When Ti_In defect near the interface between amorphous HfO₂ and the amorphous In₂O₃ beneath it (3.0 Å into the a-In₂O₃ from interface 1) is calculated with DFT-r2SCAN (remark: one site in one model; shallow levels aren't counted), the q(EF = E_VBM), a-In₂O₃ is 3 e and the stable charge state with the Fermi level at the conduction band minimum of a-In₂O₃ is 1 e.